DFT results

With rev-vdW-DF2, we obtain for TiZr2Se3Te3 [P3m1] a formation enthalpy of -1.07 eV atom⁻¹.

With DFT-r2SCAN, we obtain for TlOsBr6 [R-3m] (remark: doubtful: it includes the strain energy of another functional's geometry) a formation enthalpy of -0.57 eV atom⁻¹.

Calculations on Ta2TiZrN4 [Pmm2] with PET-OMAD-S (machine-learned potential) (remark: without LO-TO splitting) yield a highest optical phonon frequency at Γ of 690 cm-1.

Calculations on CoRu3WSi5 [P4mm] with DFT-r2SCAN yield a cell volume per atom of 12.3 Å3/atom.

With DFT-r2SCAN, we obtain for Al4AuCuHf6 [I4/mmm] a bulk modulus B_0 of 124 GPa.

Calculations on K2LaNb5O15 [P4/mbm] (-3.6% biaxial strain in the (001) plane, other dimensions held) with DFT-r2SCAN yield an average nearest-neighbour interatomic distance of 2.019 Å, a minimum distance from O to its nearest neighbors of 1.871 Å and a maximum distance from O to its first-shell neighbors of 1.981 Å.

With DFT-PBEsol, we obtain for MgZrRuRh [P-42m] a DOS near E_F (about ±0.4 eV) of 0.520 states/eV per atom, a Hill-averaged shear modulus G_H of 74.09 GPa, an E_Hill of 193.0 GPa, a C11 of 268.9 GPa, a C12 of 117.5 GPa and a C13 of 108.2 GPa.

Calculations on Zr4C2TeSe [P-6m2] with SevenNet-l3i5 (machine-learned potential) (remark: without LO-TO splitting) yield a highest optical phonon frequency at Γ of 611 cm-1.

Calculations on IrTi2WO8 [Cmm2] (at 20 GPa) with DFT-r2SCAN yield a unit cell dimension a of 6.484 Å, a lattice parameter b of 6.504 Å, a c-axis lattice parameter of 5.759 Å, a density of 8.202 g/cc, an average nearest-neighbour interatomic distance of 1.908 Å and a minimum distance from Ti to its nearest neighbors of 1.861 Å.

With LAK, we obtain for TaSTe [F-43m] (on the lattice of HfSTe) a DOS near E_F (about ±0.4 eV) of 0.672 states/eV per atom.

Calculations on Tl2BeGeTe4 [Fmm2] with vdW-DF2 (remark: doubtful: it includes the strain energy of another functional's geometry) yield an E − E(I-42m order, 100% unlike pairs) of 19.50 meV atom⁻¹.

Calculations on Ti4ZrS10 [P-3m1] with HISS yield a calculated bandgap of 1.18 eV.

With vdW-DF3-opt1, we obtain for NiCa2N2 [C2/m] (-1% uniaxial strain along [010]) a DOS near E_F (about ±0.2 eV) of 0.372 states/eV per atom.

With GW (G0W0@PBE), we obtain for Ruddlesden-Popper strontium orthotitanate a calculated direct band gap of 4.014 eV.

Calculations on ScGe2InTe5 [P3m1] with DFT (LDA) (remark: doubtful: it includes the strain energy of another functional's geometry) yield a formation enthalpy of -0.41 eV atom⁻¹.

With DFT-PBEsol, we obtain for PdNbTa [P4/nmm] (-3% biaxial strain in the (001) plane) a cell volume per atom of 16.1 Å3/atom.